Calculations on the reaction SiH2I2* → SiHI2* + H* on Ru/Si-terminated CsCl-type RuSi(110) precovered with 14.4 Si per nm² (0.97 nm² cell) with RPBE//rev-vdW-DF2 (remark: not checked against measurements; the surface itself rearranges) yield a reaction energy (each species adsorbed separately) of -0.54 eV.
Calculations on the reaction O-AlMe2* + H2O → O-AlMe(OH)* + CH4 (co-reactant's ligand exchange; following O-H* + AlMe3 → O-AlMe2* + CH4; the grafted Al is bonded to one O and one OH of the surface) on amorphous HfO2 with 6.7 OH per nm² (1.19 nm² cell) with r2SCAN+rVV10 (remark: not checked against measurements; one patch of a glass that a learned potential made; other bonds change too) yield a reaction energy (from the separated reactants to the separated products) of -0.93 eV, a reaction energy (from the separated reactants to the adsorbed products, before desorption) of -1.14 eV and a desorption energy of the gaseous product of 0.20 eV.
Calculations on CH3CH2I(ads) → C2H5(ads) + I(ads) on Ir(111) at a CO precoverage of 7.8 nm⁻² (1.03 nm² cell) with RPBE//rev-vdW-DF2 (remark: not checked against measurements; the layer rearranges into a higher form than its reference, and a lower one may exist) yield a reaction energy (each species adsorbed separately) of 0.01 eV.
Calculations on the reaction H* + H* → H2(g) (recombinative desorption) at two top atoms that face each other across a trough (Ga-H and P-H) on otherwise clean GaP(110) (1.25 nm² cell) with HSE06-D3(BJ)//r2SCAN+rVV10 (remark: not checked against measurements) yield a reaction energy (to the separated products) of 0.14 eV.
Calculations on the reaction Y-O + HCl → Y-Cl + H-O of one molecule with one Y-O bond in Y2O3 with an amorphous structure (at one 2.32 Å bond picked for a low transition state, with the attacked Y bonded to 6 O, and the leaving O to 3 Y at angles of 96° and 131° to the bond) with r2SCAN on r2SCAN+rVV10 geometries (remark: the same calculation in r2SCAN+rVV10 missed its lab check on reaction energies; a learned potential made the glass; other bonds change too; the search is unsure in glasses with a metal; the molecule falls apart with no barrier) yield a reaction energy (from the free gas and the empty glass, negative if favourable) of -1.02 eV.
Calculations on the etch step *WBr4 + *Br → WBr5(g) (the W is an adatom, and takes Br from the terrace) on W(110) with 3.5 Br per nm² on its terrace (1.13 nm² cell) with r2SCAN+rVV10 (remark: not checked against measurements; other bonds change too) yield a reaction energy (to the adsorbed products, before desorption) of 0.79 eV.
With rev-vdW-DF2, we obtain for the reaction AlH(CH3)2Cl* → AlH(CH3)Cl* + CH3* on Al/Cu-terminated θ-CuAl2(101) (remark: this method puts whole depositions too far uphill; a bond is so stretched that an adsorbate may be little more than its pieces) a reaction energy (each species adsorbed separately) of -0.06 eV.
With rev-vdW-DF2, we obtain for the reaction Ta((CH3)3CN)(N(CH3)2)* → Ta(N(CH3)2)* + (CH3)3CN* on Al-terminated Al3Ta(110) precovered with 17.2 Al per nm² (1.4 nm² cell) (remark: this method puts whole depositions too far uphill; the surface itself rearranges; an adsorbed state may be short-lived) a reaction energy (each species adsorbed separately) of -0.22 eV.
Calculations on the etch step (*N)SiF3 + HF(g) + H2O(g) → *NH + H2O(g) + SiF4(g) (HF breaking the last Si-N back bond, with H2O as the proton's relay; once the site has reacted with 2 HF) on amorphous Si3N4 surface with 4.3 F/nm² and 4.3 NH/nm² (at the Si that starts bonded to F at 1.57, F at 1.57, F at 1.58 and N at 1.68 Å, whose 1.68 Å bond breaks, 1.16 nm² cell) with rev-vdW-DF2//r2SCAN+rVV10 (remark: not checked against measurements; its edge-sharing tetrahedra may be unusually reactive; one patch of a glass that a learned potential made; one site of one small amorphous model; the reference surface relaxed to a lower form; the surface is metastable, as it has a lower form) yield a reaction energy (from the separated reactants to the separated products) of -0.39 eV, a reaction energy (from the separated reactants to the adsorbed products, before desorption) of -1.53 eV and a desorption energy of both gaseous products of 1.14 eV.
With RPBE//rev-vdW-DF2, we obtain for CH3OH(ads) → CH3O(ads) + H(ads) on Mo(110) at a CH2CHCHCH2 precoverage of 1.8 nm⁻² (1.12 nm² cell) (remark: not checked against measurements; the layer has a lower arrangement that the search missed) a reaction energy (each species adsorbed separately) of -1.43 eV.
With RPBE//rev-vdW-DF2, we obtain for cyclo[CH(SiI3)CHCHCHCH]* + * → cyclo[CH(SiI2)CHCHCHCH]* + I* on Ni/Si-terminated NiSi(010), Miller indices referred to axes with b < a < c (remark: not checked against measurements; a bond is so stretched that an adsorbate may be little more than its pieces) a reaction energy (each species adsorbed separately) of -1.08 eV.
With rev-vdW-DF2, we obtain for the reaction Al(N(CH3)2)2(Me-amd)* → Al(N(CH3)2)(Me-amd)* + N(CH3)2* on Al/Cu-terminated η2-CuAl(001) (axes b < c < a) (Me-amd: N,N'-dimethylacetamidinate) (remark: this method puts whole depositions too far uphill) a reaction energy (each species adsorbed separately) of 0.06 eV.
With optB88-vdW//rev-vdW-DF2, we obtain for the reaction Al(C2H5)3F* + ZrF3* → Al(C2H5)2F* + Zr(C2H5)F3* on Al-terminated D023-ZrAl3(110) (remark: this method puts whole depositions too far uphill) a reaction energy (each species adsorbed separately) of -0.80 eV.
Calculations on SiH3Cl* → SiH2Cl* + H* on F-precovered, Si-terminated tetragonal MoSi2(112) (16.9 F/nm²) (1.24 nm² cell) with r2SCAN+rVV10//rev-vdW-DF2 (remark: not checked against measurements; the surface itself rearranges; the layer rearranges into a higher form than its reference, and a lower one may exist; the layer has a lower arrangement that the search missed; may include a further rebuilding of the surface) yield a reaction energy (each species adsorbed separately) of 0.94 eV.
Calculations on the reaction HfBr4* + Si* → HfBr3* + SiBr* on Si-terminated HfSi(210) (axes b < c < a) with r2SCAN+rVV10//rev-vdW-DF2 (remark: this method puts whole depositions too far uphill) yield a reaction energy (each species adsorbed separately) of 0.49 eV.
Calculations on the reaction Hf-O + HF → Hf-F + H-O of one molecule with one Hf-O bond in La2Hf2O7 with an amorphous structure (at one 2.3 Å bond picked as typical, with the attacked Hf bonded to 7 O, and the leaving O to 3 Hf and 2 La at angles of 80°, 93°, 99° and 159° to the bond) with PBE0-D3(BJ) on r2SCAN+rVV10 geometries (remark: the same calculation in r2SCAN+rVV10 missed its lab check on reaction energies; a learned potential made the glass; other bonds change too; the search is unsure in glasses with a metal; the molecule falls apart with no barrier; the attacked bond doesn't fully break) yield a reaction energy (from the free gas and the empty glass, negative if favourable) of -0.05 eV.
With RPBE//rev-vdW-DF2, we obtain for the reaction Si3H8* → SiH3SiHSiH3* + H* on Si-terminated NbSi2(10-12) precovered with 9.1 Cl per nm² (1.53 nm² cell) (remark: not checked against measurements; the surface itself rearranges; an adsorbed state may be short-lived; it may split as it lands; the layer rearranges into a lower form than its reference; the layer rearranges into a higher form than its reference, and a lower one may exist; the layer has a lower arrangement that the search missed; the search may have missed a lower arrangement of the layer; may include a further rebuilding of the surface) a reaction energy (each species adsorbed separately) of 0.72 eV.
With RPBE//rev-vdW-DF2, we obtain for splitting of Al(CH3)3* into Al(CH3)2* + CH3* on the mixed aluminum/ruthenium-terminated RuAl(110) surface (remark: this method puts whole depositions too far uphill) a reaction energy (each species adsorbed separately) of -0.27 eV.
Calculations on the etch step (*O)(*Si)(*SiCl)SiCl + Cl(g) → Si-Cl-Si, with the radical bridging the two atoms whose bond has parted (Cl• breaking the Si-Si dimer bond; O inserted in one of its back bonds) on Si(100)-(2×1) surface with every surface dimer terminated by one Cl per atom (1.18 nm² cell) with RPBE//r2SCAN+rVV10 (remark: not checked against measurements; its electronic state is in doubt; without the halogen atom's spin-orbit coupling) yield a reaction energy (from the separated reactants to the product) of -0.78 eV.
Calculations on the reaction Ga-O + H2 → Ga-H + H-O of one molecule with one Ga-O bond in Ga2O3 with an amorphous structure (at one 1.84 Å bond picked as typical, with the attacked Ga bonded to 5 O, and the leaving O to 3 Ga at angles of 99° and 129° to the bond) with PBE0-D3(BJ) on r2SCAN+rVV10 geometries (remark: the same calculation in r2SCAN+rVV10 missed its lab check on reaction energies; a learned potential made the glass; the search is unsure in glasses with a metal; reducing the cations instead may be far more favourable; the attacked bond doesn't fully break) yield a reaction energy (from the free gas and the empty glass, negative if favourable) of 0.91 eV.
Calculations on the reaction HfH(NH2)CpCl* → HfHCpCl* + NH2* on Hf/N-terminated HfN(100) with RPBE//rev-vdW-DF2 (remark: this method puts whole depositions too far uphill) yield a reaction energy (each species adsorbed separately) of 0.66 eV.
With rev-vdW-DF2, we obtain for N2H4* → 2 NH2* on Cp-precovered Rh(211) (1.7 Cp/nm²) (1.78 nm² cell) (remark: not checked against measurements; the search may have missed a lower arrangement of the layer) a reaction energy (each species adsorbed separately) of -2.24 eV.
Calculations on CH3CHCH2* scission to CH2CHCH2* + H* on Si-terminated IrSi (011) (axis convention b < a < c) precovered by 5.1 Cl nm⁻² (1.57 nm² cell) with rev-vdW-DF2 (remark: not checked against measurements) yield a reaction energy (each species adsorbed separately) of -0.14 eV.
With optB88-vdW//rev-vdW-DF2, we obtain for the elementary step Al(CH3)2* + NiCl2* → Al(CH3)2Cl* + NiCl* on Al-terminated NiAl(100) (remark: this method puts whole depositions too far uphill) a reaction energy (each species adsorbed separately) of -0.03 eV.
Calculations on the reaction HCl* → Cl* + H* on Si-terminated PtSi(011) (axes b < a < c) precovered with 10.1 Si per nm² (1.58 nm² cell) with optB88-vdW//rev-vdW-DF2 (remark: not checked against measurements) yield a reaction energy (each species adsorbed separately) of -1.62 eV.
Calculations on the reaction Hf-O + CH3OH → Hf-OCH3 + H-O of one molecule with one Hf-O bond in HfSiO4 with an amorphous structure (at one 2 Å bond picked for a low transition state, with the attacked Hf bonded to 6 O, and the leaving O to 1 Si and 1 Hf at an angle of 164° to the bond) with rev-vdW-DF2 on r2SCAN+rVV10 geometries (remark: the same calculation in r2SCAN+rVV10 missed its lab check on reaction energies; a learned potential made the glass; other bonds change too; the search is unsure in glasses with a metal) yield a reaction energy (from the free gas and the empty glass, negative if favourable) of -0.77 eV.
Calculations on the reaction N2H4* → 2 NH2* on Ru(0001) precovered with 11.8 F per nm² (1.02 nm² cell) with r2SCAN+rVV10//rev-vdW-DF2 (remark: not checked against measurements) yield a reaction energy (each species adsorbed separately) of 0.03 eV.
Calculations on the reaction Cl* + H* → HCl(g) (recombinative desorption) at two bonded surface atoms (In-Cl and N-H) on otherwise clean InN(10-10) (1.61 nm² cell) with RPBE//r2SCAN+rVV10 (remark: not checked against measurements) yield a reaction energy (to the separated products) of 2.67 eV, a reaction energy (to the adsorbed products, before desorption) of 2.61 eV and a desorption energy of the gaseous product of 0.06 eV.
With HSE06-D3(BJ)//r2SCAN+rVV10, we obtain for the reaction O-Mg(C5H5)* + O3 → O-Mg(C5H5O3)* (oxidant's insertion; following O-H* + MgCp2 → O-Mg(C5H5)* + CpH; the grafted Mg is bonded to one O and one OH of the surface) on silanol-terminated SiO2(101) in the α-cristobalite structure, αOH = 4.9 OH/nm² (single silanols only) (1.63 nm² cell) (remark: not checked against measurements; other bonds change too) a reaction energy (from the separated reactants to the product) of -2.94 eV.
Calculations on the reaction Ge-Ge + H2 → Ge-H + H-Ge of one molecule with one Ge-Ge bond in GeSe with an amorphous structure (at one 2.7 Å bond picked for a low transition state, with the attacked Ge bonded to 3 Se and 1 Ge, and the leaving Ge to 2 Se and 2 Ge at angles of 101°, 113° and 127° to the bond) with rev-vdW-DF2 on r2SCAN+rVV10 geometries (remark: the same calculation in r2SCAN+rVV10 missed its lab check on reaction energies; a learned potential made the glass; other bonds change too) yield a reaction energy (from the free gas and the empty glass, negative if favourable) of 0.67 eV.
Calculations on the reaction Si-N + HCl → Si-Cl + H-N of one molecule with one Si-N bond in Si2N2O with an amorphous structure (mean over 3 typical bonds) with rev-vdW-DF2 on r2SCAN+rVV10 geometries (remark: the same calculation in r2SCAN+rVV10 missed its lab check on reaction energies; a learned potential made the glass; many such bonds gave no path; at some sites the attacked bond doesn't fully break) yield a reaction energy (from the free gas and the empty glass, negative if favourable) of 1.14 eV.
With rev-vdW-DF2//r2SCAN+rVV10, we obtain for the ligand transfer F* + In(CH3)3 → CH3* + InF(CH3)2, which hands CH3 to a top Li atom (originally bonded to 5 F) on (100) LiF (1.18 nm² cell) (remark: not checked against measurements; the ligand ends on another atom) a reaction energy (from the separated reactants to the separated products) of 2.24 eV.